monoclinic O$_{3}$Sr$_{2}$Zn (C2/c, No. 15), (001)-oriented surface, 17.7 Å thin film by TASK -> ionization potential 4.26 eV
trigonal Cu$_{5}$Ni (P-3m1, No. 164), (11-20)-oriented surface, 7.5 Å thin film by r2SCAN -> mean distance to the nearest neighbour 2.431 Å, distance between the film's outermost nuclei 6.172 Å, shortest distance between two atoms 2.317 Å
In$_{3}$Rh$_{2}$, (0001)-oriented film, ca. 11 Å thick by HSE06 -> calculated band gap 0.00 eV
orthorhombic AuCZr$_{3}$ (Cmcm, No. 63) by MACE-MPA-0 (machine-learned potential) (remark: without LO-TO splitting) -> highest zone-center phonon 410 cm-1
cubic CdO (Fm-3m, No. 225), Lu atom occupying a Cd lattice site, dopant: Lu, 6.25% by r2SCAN -> lattice constant a 4.740 Å, mean distance from the doped site to its 6 nearest neighbours 2.269 Å, change in volume per atom 0.984 %
orthorhombic BeSe$_{2}$Zn (Pmn2$_{1}$, No. 31), (100)-oriented surface, 9.5 Å thin film by r²SCAN+rVV10 -> calculated band gap 2.86 eV
MnCo2Al (Fm-3m), Fe substituting for Al, 1 in 8 by PBEsol -> density of states within about 0.4 eV of the Fermi level 0.626 states/eV per atom, spin polarisation near the Fermi level 69.30 %, net spin moment of the cell 37 μB, largest spin moment on one atom 2.690 μB
trigonal Bi$_{2}$CaO$_{6}$ (P-31m, No. 162), (11-20)-oriented surface, 8.3 Å thin film by HSE06 -> calculated band gap 2.33 eV
Zr4Rh4InGa3 (Imm2) by LAK (remark: doubtful: it includes the strain energy of another functional's geometry) -> energy of mixing from ZrRhGa and ZrRhIn in the P-6m2 structure 4.938 meV/atom
monoclinic AgCdCuSiTe$_{4}$ (C2, No. 5) by PBEsol -> energy of mixing from Cu2CdSiTe4 and Ag2CdSiTe4 in the I-42m structure -0.394 meV/atom
monoclinic Al$_{3}$InSb$_{4}$ (Cm, No. 8) by PET-OMat-S (machine-learned potential) -> volume 31.7 Å³/atom
V2WPd12 (I4/m) by LDA (remark: doubtful: it includes the strain energy of another functional's geometry) -> formation energy -0.18 eV/atom
Hf2Si (I4/mcm) by HISS -> calculated band gap 0.00 eV
monoclinic Ge$_{2}$S$_{3}$Se$_{5}$Sn$_{2}$ (Pm, No. 6), atomically thin sheet, 3L by r²SCAN+rVV10 -> cleavage energy 0.30 J/m2
monoclinic Cd$_{5}$STe$_{4}$ (Cm, No. 8), (010)-oriented surface, 9.0 Å thin film by LDA -> electron affinity 4.25 eV
Mg7CuO8 (P4/mmm), neutral O vacancy (site 1 of 4), 64-atom cell by LDA -> density of states within about 0.4 eV of the Fermi level 0.119 states/eV per atom
orthorhombic Ge$_{3}$Nb$_{5}$ (Fmmm, No. 69), Be atom occupying a Ge lattice site (10-fold site), 1 out of 12 by PBEsol -> density of states within about 0.4 eV of the Fermi level 0.397 states/eV per atom
hexagonal AlC$_{2}$Hf$_{4}$Se (P-6m2, No. 187), neutral Se antisite on the C site, calculated in a cell of 32 atoms by MS-PBEl -> density of states within about 0.4 eV of the Fermi level 0.263 states/eV per atom
tetragonal NiPt$_{2}$ (I4/mmm, No. 139), (100)-oriented surface, 5.4 Å thin film by r²SCAN+SOC -> work function 5.13 eV
trigonal Ca$_{2}$MgS$_{3}$ (P-3m1, No. 164), (11-20)-oriented surface, 9.7 Å thin film by r²SCAN+rVV10 -> calculated band gap 2.50 eV
rhombohedral Al$_{3}$VZr$_{2}$ (R-3m, No. 166), Ge atom occupying an Al lattice site, 1 out of 12 by r2SCAN -> lattice constant a 5.306 Å, lattice constant c 12.93 Å, mean distance from the doped site to its 6 nearest neighbours 2.656 Å, change in volume per atom -0.508 %
monoclinic Fe$_{2}$O$_{7}$P$_{2}$ (C2/m, No. 12), neutral O vacancy (site 1 of 3), calculated in a cell of 33 atoms by PBEsol+DMFT -> largest lasting moment of a d shell in the paramagnet 3.891 μB, largest instantaneous moment of a d shell 3.905 μB
tetragonal In$_{2}$PdZr (P4/mmm, No. 123), neutral In antisite on the Pd site, 32 atoms per supercell, pure elements as reference by SCAN+rVV10 (remark: doubtful: it includes the strain energy of another functional's geometry) -> formation energy 1.91 eV
tetragonal C$_{7}$Hf$_{2}$NbTa$_{4}$ (I4mm, No. 107), B atom occupying a C lattice site (site 7 of 7), dopant: B, 7.14% by r2SCAN -> density of states within about 0.4 eV of the Fermi level 0.270 states/eV per atom
rhombohedral CuPt$_{4}$ (R-3m, No. 166) by r2SCAN -> density of states within about 0.2 eV of the Fermi level 1.231 states/eV per atom
CdGaSbTe (R3m), (11-20) surface, 8.8 Å film by HSE06 -> calculated smallest direct gap 1.839 eV
monoclinic CuInMg$_{4}$ (C2/c, No. 15), (001)-oriented surface, 9.9 Å thin film by WC -> density of states within about 0.2 eV of the Fermi level 0.411 states/eV per atom
TiIrCoSi (F-43m) by HSE06 (remark: not the ground state) -> calculated widest gap near the Fermi level 0.993 eV, calculated gap between filled and empty levels 0.993 eV, largest spin moment on one atom 1.800 μB
CaPtSn (P31m), Zn substituting for Sn, 1 in 9 by rev-vdW-DF2 -> density of states within about 0.4 eV of the Fermi level 0.474 states/eV per atom
tetragonal Br$_{5}$InTl$_{4}$ (I4/m, No. 87), (100)-oriented surface, 5.2 Å thin film by vdW-DF3-opt1 -> electron affinity 3.09 eV
monoclinic CoCu$_{2}$O$_{5}$Si (C2/m, No. 12) by r2SCAN -> lattice constant a 9.578 Å, lattice constant b 5.983 Å, lattice constant c 8.007 Å, density 4.824 g/cm³, mean distance to the nearest neighbour 1.761 Å, β of the conventional cell 118.0 °
orthorhombic CdGeO$_{4}$Zn (I2$_{1}$2$_{1}$2$_{1}$, No. 24), neutral Ge vacancy, 28 atoms per supercell, pure elements as reference by PBEsol -> formation energy 10.89 eV